{"compound": "rhombohedral CoKSe2", "space_group": "R-3m", "method": "LDA", "atomic volume [Å^3/atom]": 19.9}
{"compound": "K2BiOF5", "space_group": "I4mm", "method": "HSE06", "lowest zone-center optical phonon frequency (negative if imaginary) [cm-1]": -51.22}
{"compound": "orthorhombic In2La3", "space_group": "Immm", "method": "BLYP", "remark": "doubtful: it relaxed to a cell whose proportions differ from the given one's by over 8%", "θD from elastic constants [K]": 160.7}
{"compound": "monoclinic CaOCl", "space_group": "C2/m", "method": "optB88-vdW", "remark": "doubtful", "average electron effective mass [m_0]": 2.17}
{"compound": "tetragonal Ga2SSe2", "space_group": "I41md", "method": "r²SCAN", "atomic volume [Å^3/atom]": 27.7}
{"compound": "tetragonal InZnFe4Ti6", "space_group": "I4/mmm", "method": "r²SCAN", "atomic volume [Å^3/atom]": 14.2}
{"compound": "rhombohedral RhAg2CsCl6", "space_group": "R-3", "method": "r²SCAN", "remark": "doubtful", "hole effective mass (harmonic mean over directions) [m_0]": 2.510}
{"compound": "hexagonal VRbBr3", "space_group": "P63/mmc", "method": "WC", "remark": "not the ground state", "net magnetic moment μ [Bohr magnetons per atom]": 0.60}
{"compound": "rhombohedral Sn2AgSb", "space_group": "R-3m", "method": "PBEsol", "lowest zone-center optical phonon frequency (negative if imaginary) [cm-1]": 77.53}
{"compound": "CsBe4P3", "space_group": "P4/mmm", "method": "HSE06", "computed band gap Eg [eV]": 1.44}
{"compound": "tetragonal ordered In0.25Ga0.25Al0.5Sb", "space_group": "P-4m2", "system": "at 1 GPa", "method": "HSE06", "computed Eg^dir [eV]": 1.291}
{"compound": "ZrIrZnIn", "space_group": "F-43m", "system": "-1% uniaxial strain along [110]", "method": "HSE06", "remark": "doubtful: differences from other cells or methods may come from unequal k-meshes, smearings or other settings", "lowest zone-center optical phonon frequency (negative if imaginary) [cm-1]": 99.42}
{"compound": "monoclinic Y4AsP2Se", "space_group": "P2/m", "system": "+1.5% biaxial strain in the (001) plane", "method": "r2SCAN+SOC", "atomic volume [Å^3/atom]": 24.0}
{"compound": "rhombohedral BaSb2Te4", "space_group": "R-3m", "method": "LDA", "elastic modulus C33 [GPa]": 73.24, "elastic modulus C44 [GPa]": 44.64, "Poisson's ratio (Voigt–Reuss–Hill average)": 0.275}
{"compound": "tetragonal ordered W0.5Mo0.5Ge0.5Si1.5", "space_group": "P4/mmm", "method": "PBEsol", "compression modulus [GPa]": 215}
{"compound": "Ag5InGe", "space_group": "P4/mmm", "method": "PBEsol", "compression modulus [GPa]": 97}
{"compound": "alpha-tungsten diphosphide", "system": "-1.5% biaxial strain in the (100) plane", "method": "PET-OMat-S (machine-learned potential)", "lowest zone-center optical phonon frequency (negative if imaginary) [cm-1]": 133.8}
{"compound": "tetragonal Lu2Ba3S6", "space_group": "I4/mmm", "method": "r2SCAN+D3(BJ)-ATM", "atomic volume [Å^3/atom]": 29.0}
{"compound": "tetragonal ordered Sr0.5Ca0.5La2CSn", "space_group": "I4/mmm", "method": "HSE06", "enthalpy of formation [eV atom⁻¹]": -0.49}
{"compound": "NaLiAg2HfS4", "space_group": "P-42m", "method": "r²SCAN", "remark": "doubtful", "hole effective mass (harmonic mean over directions) [m_0]": 0.929}
{"compound": "tetragonal In3AsSb2", "space_group": "I-4m2", "method": "r²SCAN", "enthalpy of formation [eV atom⁻¹]": -0.27}
{"compound": "monoclinic GaRbBr3", "space_group": "C2/m", "method": "DD-RSH-CAM", "computed band gap Eg [eV]": 5.83}
{"compound": "rhombohedral SnPb2Mg2S5", "space_group": "R3m", "system": "-2.4% uniaxial strain along [0001]", "method": "vdW-DF-C09", "energy relative to the unstrained structure [meV atom⁻¹]": 3.015, "uniaxial normal stress (compression negative) [GPa]": -1.692}
{"compound": "Rb3Sc2AlSb3H3", "space_group": "R3", "method": "r2SCAN0", "energy relative to the composition-weighted average of RbScSbH and RbAlSbH in their P3m1 forms [meV atom⁻¹]": 17.47}